First-principles data

r2SCAN predicts that a neutral calcium interstitial in GaZn₃Pt₄Ca₂ (space group No. 115) (30-atom cell) has a D(E) averaged from about 0.4 eV below to about 0.4 eV above E_F of 0.331 states/eV per atom. SCAN predicts that yttrium substituting for calcium in Al₄MgCa (space group No. 216) (1 in 8) (remark: doubtful) has a D(E) averaged from about 0.4 eV below to about 0.4 eV above E_F of 0.524 states/eV per atom. HSE06 predicts that Nb5Rh (space group P2/m) has a D(E) averaged from about 0.4 eV below to about 0.4 eV above E_F of 0.652 states/eV per atom. HSE06 gives a neutral O interstitial in Ru5Rh4Pt (space group Pm) (40-atom cell) a D(E) averaged from about 0.4 eV below to about 0.4 eV above E_F of 0.882 states/eV per atom. r2SCAN predicts that Mn5Te4 (space group I4/m) has a D(E) averaged from about 0.4 eV below to about 0.4 eV above E_F of 0.735 states/eV per atom, a spin polarisation of the electronic states near the Fermi level of -1.50 % and a maximum local spin moment of 3.256 μB. HISS predicts that PtYCa₂Sr (space group No. 123) has a D(E) averaged from about 0.4 eV below to about 0.4 eV above E_F of 0.662 states/eV per atom. PBEsol gives Sc substituting for Ta in Ta2GaC MAX phase (space group P63/mmc) (1 in 16) a D(E) averaged from about 0.4 eV below to about 0.4 eV above E_F of 0.342 states/eV per atom. HSE06 gives a neutral lanthanum-site vacancy (13-fold site) in ZnLa₂Ca (space group No. 99) (32-atom cell) a D(E) averaged from about 0.4 eV below to about 0.4 eV above E_F of 0.916 states/eV per atom. vdW-DF2 gives Bi substituting for Cd in Yb2CdS4 (space group I41/amd) (1 in 4) (remark: doubtful) a D(E) averaged from about 0.4 eV below to about 0.4 eV above E_F of 0.172 states/eV per atom. HSE06 gives a neutral Al vacancy (12-fold site) in Nb3CrAl2C2 (space group P3m1) (32-atom cell) a D(E) averaged from about 0.4 eV below to about 0.4 eV above E_F of 0.370 states/eV per atom. mBEEF gives ZnCaGe (space group No. 187) a D(E) averaged from about 0.4 eV below to about 0.4 eV above E_F of 0.238 states/eV per atom. WC gives TiAl2 (space group I41/amd) a D(E) averaged from about 0.4 eV below to about 0.4 eV above E_F of 0.455 states/eV per atom. PBEsol predicts that neutral hydrogen at an interstitial site in Ti₃NbHfC₅ (space group No. 160) (40-atom cell) has a D(E) averaged from about 0.4 eV below to about 0.4 eV above E_F of 0.232 states/eV per atom. BEEF-vdW predicts that molybdenum substituting for tungsten (next to 8 V) in W₄V₅ (space group No. 164) (1 in 16) has a D(E) averaged from about 0.4 eV below to about 0.4 eV above E_F of 1.008 states/eV per atom. LDA predicts that a neutral B vacancy in Ta2NbB6 (space group P-31m) (27-atom cell) has a D(E) averaged from about 0.4 eV below to about 0.4 eV above E_F of 0.270 states/eV per atom. r2SCAN gives zirconium substituting for hafnium in ZnPt₉Hf₂ (space group No. 123) (1 in 8) a D(E) averaged from about 0.4 eV below to about 0.4 eV above E_F of 0.497 states/eV per atom.